{"formula": "HgSi₁₈C₁₈", "sg": "P3m1, no. 156", "xc": "r²SCAN", "volume [Å³ per atom]": 10.7}
{"formula": "Rh₂P (dirhodium phosphide)", "sg": "Fm-3m, no. 225", "case": "(111) facet", "xc": "r²SCAN", "work function [eV]": 4.69}